Simulation summary

| formula | case | functional | remark | forward activation barrier starting from the adsorbed reactant [eV] | energy of the TS referenced to the separated reactants [eV] | reverse barrier from the adsorbed products [eV] |
|---|---|---|---|---|---|---|
| α-AlF3(11-20) | ligand transfer F* + B(CH3)3 → CH3* + BF(CH3)2, which hands CH3 to a top Al atom (originally bonded to 5 F), 1.39 nm² surface cell | HSE06-D3(BJ)//r2SCAN+rVV10 | r2SCAN+rVV10 missed its lab check on barriers | 0.39 | -0.19 | 0.23 |